Simulation summary

When Si3As4 [I-42m] is calculated with r²SCAN+rVV10, the formation energy is -0.06 eV/atom.

We ran DFT-r2SCAN on CoNi3Be5 [Cmmm] and found that its formation energy is -0.39 eV/atom.